First-principles data

| crystal | symmetry | system | functional | remark | result |
|---|---|---|---|---|---|
| baddeleyite-type HfO2 | - | vanadium atom occupying a hafnium lattice site, spin-polarized, total moment 2 μB at charge state -1 and 3 μB at charge state -2 | DFT-HSE06 | the host also self-traps holes; such values missed their lab check | emission width at 0 K (hole capture at charge -2) 0.53 eV |
| β-Si3N4 | - | manganese atom occupying a silicon lattice site (MnSi), spin-polarized, total moment 2 μB at charge state +1 and 3 μB at charge state 0 | DD-r2SCAN | such values missed their lab check | emission width at 0 K (electron capture at charge +1) 0.64 eV |
| diamond cubic Si | Fd-3m | interstitial Ta, net spin 1 μB at charge 0 and 0 μB at charge -1 | HISS | such values missed their lab check | emission width at 0 K (hole capture at charge -1) 0.12 eV |
| GaN | - | chromium atom occupying a gallium lattice site (CrGa), spin-polarized, total moment 3 μB at charge state 0 and 4 μB at charge state -1 | DD-r2SCAN | such values missed their lab check | emission width at 0 K (hole capture at charge -1) 0.50 eV |
| 4H-SiC | P63mc | chlorine–vacancy defect pair (ClC–VC), C(h)–C(h) pair, M = 1 μB (q = +2), M = 0 μB (q = +1), metastable at q = +2 | HISS | such values missed their lab check | emission width at 0 K (electron capture at charge +2) 0.41 eV; emission width at 0 K (hole capture at charge +1) 0.39 eV |